First-principles data

PET-OMat-S (machine-learned potential) gives a neutral P monovacancy in zinc-blende GaP (F-43m, #216) (P-rich environment, 32 atoms per supercell) a formation energy of 3.17 eV.